First-principles data

Crystal	Symmetry	Method	Remark	Formation energy [eV/atom]
Ag2AlBSe4	I-4	r²SCAN	doubtful: it includes the strain energy of another functional's geometry	-0.41
Hg₂NaRbBr₆	R-3, no. 148	DFT-LDA	doubtful: it includes the strain energy of another functional's geometry	-1.16